CI2OS [P21/c] | rVV10 | density 3.700 g/cm³ | mean nearest-neighbour (NN) spacing 1.793 Å | lattice parameter a 6.232 Å | lattice parameter b 11.02 Å | c-axis lattice parameter 8.226 Å | conventional unit cell angle β 94.37 °
calcium gallium sulfide [I4/m] | PET-MAD-S 1.6 (machine-learned potential) | incompressibility 29 GPa
InSnS3 [C2/m] | HSE06+D3(BJ) | theoretical direct gap E<sub>g</sub>,dir 1.711 eV
N1 V6 [P-31m] | DFT (PBEsol) | N(E) within ~0.2 eV of E<sub>F</sub> 1.351 states/eV per atom
Cu1 H3 K1 [I4/mmm] | GW (G0W0@r2SCAN) | theoretical direct gap E<sub>g</sub>,dir 1.139 eV
F2 Mn1 Ni1 O2 [Cmmm] | rVV10 (remark: not the ground state) | longitudinal wave speed c<sub>L</sub> in a polycrystal 6.461 km/s | transverse wave speed c<sub>T</sub> in a polycrystalline solid 3.098 km/s | Θ<sub>D</sub> (elastic) 469.8 K
Hf2 O6 Pb1 Sr1 [Imm2], +1.5% (100) biaxial strain | HSE06 hybrid DFT | theoretical direct gap E<sub>g</sub>,dir 4.974 eV | optical transition energy (median) 8.832 eV | strain energy per atom 5.890 meV/atom | ⟨σ<sub>∥</sub>⟩ (tension positive) 4.715 GPa
Be1 Cd4 S5 [R3m] | PET-OMat-S (machine-learned potential) | formation energy from the elements -0.64 eV/atom